{"compound": "tetragonal Ti5RuPd4", "space_group": "P4/mmm", "method": "r2SCAN", "electrons per atom (filled shells, Ti 3d)": 2.8, "band centre from the Fermi level (filled shells, Ti 3d) [eV]": -2.17, "electrons per atom (filled shells, Ru 4d)": 7.4, "band centre from the Fermi level (filled shells, Ru 4d) [eV]": -3.33, "electrons per atom (filled shells, Pd 4d)": 9.2, "band centre from the Fermi level (filled shells, Pd 4d) [eV]": -3.92}
{"compound": "tetragonal BaSrMg2F8", "space_group": "I-4", "method": "r2SCAN", "elastic constant (C11) [GPa]": 90.8, "elastic constant (C12) [GPa]": 58.3, "elastic constant (C13) [GPa]": 41.8, "elastic constant (C33) [GPa]": 81.1, "elastic constant (C44) [GPa]": 18.6, "elastic constant (C66) [GPa]": 22.5}
{"compound": "monoclinic CsNaPaS3", "space_group": "P21/m", "method": "r2SCAN+rVV10 shifted to the HSE06 gap", "refractive index at long wavelengths": 2.02, "electronic permittivity": 4.07, "refractive index at 589 nm": 2.22, "birefringence at long wavelengths": 0.131, "birefringence at 589 nm": 0.311, "onset of direct absorption at 1 per μm [eV]": 2.19}
{"compound": "monoclinic EuGdAgTe3", "space_group": "P21/m", "method": "r2SCAN+rVV10", "states at the Fermi level per eV per atom of its element (Te 5p)": 0.005}
{"compound": "VNi12Ge3", "space_group": "P4/mmm", "method": "r2SCAN", "resistivity times mean free path along worst axis [×10⁻¹⁶ Ω m²]": 83.8}
{"compound": "Mn6NiPdN2", "space_group": "P4/mmm", "method": "r2SCAN", "mean Bader basin volume (Mn) [Å³]": 11.0, "mean Bader basin volume (Ni) [Å³]": 16.1, "mean Bader basin volume (Pd) [Å³]": 20.5, "mean Bader basin volume (N) [Å³]": 9.4}
{"compound": "monoclinic Tl2Cr2SnSe6", "space_group": "C2/m", "method": "r2SCAN+rVV10", "volume [Å³ per atom]": 25.7}
{"compound": "TaPd5Cu2", "space_group": "I4/mmm", "method": "r2SCAN", "elastic constant (C11) [GPa]": 284, "elastic constant (C12) [GPa]": 146, "elastic constant (C13) [GPa]": 165, "elastic constant (C33) [GPa]": 233, "elastic constant (C44) [GPa]": 97.2, "elastic constant (C66) [GPa]": 97.1}
{"compound": "CrW2TeO12", "space_group": "P1", "method": "r2SCAN shifted to the HSE06 gap", "onset of direct absorption at 1 per μm [eV]": 3.29, "calculated onset above band gap [eV]": 0.20, "onset of direct absorption at 10 per μm [eV]": 3.50, "direct absorption at 589 nm [per μm]": 0.00, "efficiency of an ideal solar cell 0.5 μm thick by direct absorption [%]": 2.2}
{"compound": "monoclinic Ti3ZnC", "space_group": "C2/m", "method": "r2SCAN", "states at the Fermi level per eV per atom of its element (Ti 3d)": 0.76, "states at the Fermi level per eV per atom of its element (Zn 3d)": 0.014, "states at the Fermi level per eV per atom of its element (C 2p)": 0.061}
{"compound": "triclinic AmVSiO5", "space_group": "P-1", "method": "r2SCAN+U", "mean Bader charge (Am) [e]": 2.09, "mean Bader charge (V) [e]": 2.02, "mean Bader charge (Si) [e]": 3.31, "mean Bader charge (O) [e]": -1.48}
{"compound": "Li2GeO3", "space_group": "C2/m", "method": "r2SCAN", "hole mass (at 4° from [101]) [m_e]": 1.3, "hole mass (along b) [m_e]": 3.1, "hole mass (at 6° from [10−1]) [m_e]": 3.8}
{"compound": "orthorhombic ZnTe5", "space_group": "Cmmm", "method": "r2SCAN+rVV10", "interband ε2 (3 eV)": 6.4, "interband ε2 (5 eV)": 4.1}
{"compound": "trigonal Y2Pt6B", "space_group": "P-3m1", "method": "r2SCAN", "mean Bader charge (Y) [e]": 1.84, "mean Bader charge (Pt) [e]": -0.68, "mean Bader charge (B) [e]": 0.42}
{"compound": "monoclinic Na4P4O8N4H4·2H2O", "space_group": "C2/c", "method": "r2SCAN + spin-orbit coupling", "valence spin splitting [meV]": 0.00, "valence spin splitting coefficient α [eV Å]": 0.00, "conduction spin splitting [meV]": 0.00, "conduction spin splitting coefficient α [eV Å]": 0.00}
{"compound": "orthorhombic LaYAlSi", "space_group": "Amm2", "method": "r2SCAN", "unscreened plasma energy of free electrons [eV]": 2.82, "least unscreened plasma energy over polarisations [eV]": 2.12, "lowest plasmon [eV]": 13.24, "sunlight absorbed by an opaque piece [%]": 52, "daylight through a 10 nm film [%]": 29, "width of hyperbolic range [eV]": 0.00}
{"compound": "orthorhombic BaNi5Sb3", "space_group": "Cmcm", "system": "Sb-121 Mossbauer data", "method": "r2SCAN", "mean isomer shift against InSb [mm/s]": 1.99}
{"compound": "monoclinic Cs2NbF7", "space_group": "C2/c", "method": "r2SCAN", "electron mass (at 2° from c) [m_e]": 11, "electron mass (along b) [m_e]": 48}
{"compound": "orthorhombic CuCoF4", "space_group": "Cmmm", "method": "r2SCAN+U shifted to the HSE06 gap", "refractive index at long wavelengths": 1.56, "electronic permittivity": 2.43, "refractive index at 589 nm": 1.58, "birefringence at long wavelengths": 0.034, "birefringence at 589 nm": 0.036, "Abbe number": 43}
{"compound": "rhombohedral TbMo6S8", "space_group": "R-3", "method": "r2SCAN", "mean Bader charge (Tb) [e]": 2.01, "mean Bader charge (Mo) [e]": 0.98, "mean Bader charge (S) [e]": -0.99}
{"compound": "YCo2Sn2", "space_group": "P21/m", "method": "r2SCAN", "elastic constant (C46) [GPa]": -2.3}
{"compound": "orthorhombic Ag8SnSe6", "method": "r2SCAN", "nearest neighbours (Sn–Se) [Å]": 2.52, "nearest neighbours (Ag–Se) [Å]": 2.55}
{"compound": "tetragonal Cs2BaSnO4", "space_group": "I-4", "method": "r2SCAN+rVV10", "energy above hull [meV/atom]": 100, "cohesive energy [eV/atom]": 4.36, "density [g/cm³]": 5.11, "formation energy with spin-orbit coupling [eV/atom]": -2.033}
{"compound": "Sr2PdCuGa4", "space_group": "Amm2", "method": "r2SCAN", "interband ε2 (3 eV)": 12, "interband ε2 (5 eV)": 4.4}
{"compound": "C9H10N4O2S", "space_group": "P-1", "method": "r2SCAN+rVV10", "electron mass (at 19° from [1−11]) [m_e]": 5.7, "electron mass (at 29° from the normal to the bc plane) [m_e]": 8.2, "electron mass (at 12° from b) [m_e]": 20}
{"compound": "orthorhombic Ra2AgF6", "space_group": "Cmce", "method": "r2SCAN", "electron density of states mass [m_e]": 8.1, "effective density of conduction states at 300 K [per cm³]": 5.8e+20, "distance to the next conduction band of its spin [eV]": 0.00, "distance to the conduction bottom of the other spin [eV]": 3.40, "hole mass [m_e]": 3.4, "hole density of states mass [m_e]": 5.8}
{"compound": "trigonal CsLiZrBr6", "space_group": "P-31c", "method": "r2SCAN+rVV10", "field gradient Vzz (Cs) [×10²¹ V/m²]": -6.03, "field gradient's asymmetry (Cs)": 0.00, "quadrupole coupling size (Cs) [MHz]": 0.500, "highest NQR line (Cs) [MHz]": 0.107, "field gradient Vzz (Li) [×10²¹ V/m²]": 0.00, "field gradient Vzz (Zr) [×10²¹ V/m²]": -0.47}
{"compound": "trigonal Sr3Au4Zn2Al2", "space_group": "P-3m1", "method": "r2SCAN", "interband ε2 (3 eV)": 8.3, "interband ε2 (5 eV)": 4.2}
{"compound": "orthorhombic La6ScAg5", "space_group": "Cmmm", "method": "r2SCAN", "colour CIELAB (L*)": 79, "colour CIELAB (a*)": -3, "colour CIELAB (b*)": 8, "colour CIELAB (C*)": 9}
{"compound": "orthorhombic Ca4CuAg3", "space_group": "Pmm2", "method": "r2SCAN", "elastic constant (C44) [GPa]": 22.8, "elastic constant (C55) [GPa]": 17.7, "elastic constant (C66) [GPa]": 22.2}
{"compound": "hexagonal BaYGe4N7", "space_group": "P63mc", "method": "r2SCAN", "energy above hull [meV/atom]": 0.0, "cohesive energy [eV/atom]": 4.96, "density [g/cm³]": 5.80}
{"compound": "tetragonal Cs2PaBr5Cl", "space_group": "I4mm", "method": "r2SCAN+rVV10", "formation energy [eV per atom]": -2.04}